First-principles data

Q: What does r2SCAN give for CsAgPbF6 (P312, #149)?
A: The Cs 5p orbital occupancy per atom is 6.0, the band center ε_5p − E_VBM of occupied Cs states is -6.22 eV, the Ag 4d orbital occupancy per atom is 10, the band center ε_4d − E_VBM of occupied Ag states is -0.50 eV, the Pb 6s orbital occupancy per atom is 0.8 and the band center ε_6s − E_VBM of occupied Pb states is -8.07 eV.